DFT results

Compound	Symmetry	System	Method	Remark	Surface energy [J m-2]
Ta3Ru4Al	R-3m	(11-20) surface, 6.6 Å film	PBEsol	-	2.53
LiDySe2(11-20)	R-3m, No. 166	4.0 Å thick	PBEsol+D3(BJ)+U	doubtful: it includes the strain energy of another functional's geometry	0.89
BaIr2Sn2(100)	I4/mmm, No. 139	4.4 Å thick	r2SCAN	doubtful: it includes the strain energy of another functional's geometry	0.89
ordered Mg0.4Hg0.2Zn0.4Se(11-20)	R3m, No. 160	8.3 Å thick	PBEsol	-	0.36
Pd2AuAg2In2	C2/m	(100) surface, 4.6 Å film	HSE06	doubtful: it includes the strain energy of another functional's geometry	0.91
Pd5Zn(10-10)	P-62m, No. 189	4.1 Å thick	HSE06	doubtful: it includes the strain energy of another functional's geometry	1.53
Cd3Zn2SeTe4	R3m	(11-20) surface, 8.8 Å film	LDA	doubtful: it includes the strain energy of another functional's geometry	0.34
Mo2GaC MAX phase(10-10)	-	7.9 Å thick	r2SCAN	-	2.66
ordered Mg0.25Cd0.25Zn0.5Se(010)	Cm, No. 8	6.2 Å thick	LDA	doubtful: it includes the strain energy of another functional's geometry	0.52
MoPt5(10-10)	P-62m, No. 189	12.4 Å thick	PET-OMat-S (machine-learned potential)	-	1.86
La2PdAgGe2	P-6m2	(11-20) surface, 4.4 Å film	SevenNet-l3i5 (machine-learned potential)	-	1.03
Ru2AuAl3(110)	P4/mmm, No. 123	10.9 Å thick	HSE06	doubtful: it includes the strain energy of another functional's geometry	1.94